Cd1 Mg1 S8 Zn6 (P-42m, tetragonal), Hg-for-Zn substitution (site 1 of 3), 1 in 12 by DD-RSH-CAM → calculated widest gap near the Fermi level 3.604 eV, calculated gap between filled and empty levels 3.604 eV
Ba1 Si2 (P6/mmm, hexagonal), W-for-Si substitution, 1 in 24 by r2SCAN → density of states within about 0.4 eV of the Fermi level 0.450 states/eV per atom
Cu4 Mn1 Pd4 (I4/mmm, tetragonal), (110) surface plane, 11.1 Å film by HISS → net moment 0.5 μB/atom
Co1 Sn1 Ti1 (Pnma, orthorhombic), Cd-for-Sn substitution, 1 in 8 by r2SCAN (remark: doubtful: the average over energy may be far from the value at the Fermi level itself, and can even change the other way) → density of states within about 0.4 eV of the Fermi level 0.548 states/eV per atom
Fe4 Mn1 (Fmmm, orthorhombic), (001) surface plane, 9.9 Å film by HSEsol (remark: doubtful) → work function 5.1 eV
Cs5 Cu1 Sb2 (R-3m, rhombohedral), neutral Sb-site vacancy, 32-atom cell by r2SCAN → net spin moment of the cell 1 μB, largest spin moment on one atom 0.064 μB
V2CoPd (P4/mmm) by r2SCAN → lattice constant a 2.616 Å, lattice constant c 7.386 Å, density 8.780 g/cm³, mean distance to the nearest neighbour 2.533 Å, shortest distance between two atoms 2.506 Å
Ag1 F4 Na1 (I4/mcm, tetragonal), neutral Na on the Ag site, 24-atom cell by r2SCAN (remark: doubtful: the cell, or its vacuum, may be too small for this result) → mean outward shift of the defect site's first shell of neighbours 0.206 Å, largest shift of a host atom 0.671 Å